Simulation summary

Q: What does B2GP-PLYP-D3(BJ)//ωB97X-D3(BJ) give for gaseous RuF2(OH) (name: difluoro(hydroxo)ruthenium) (remark: not checked against measurements)?
A: The IP_ad is 9.64 eV and the vertical first electron affinity is 2.13 eV.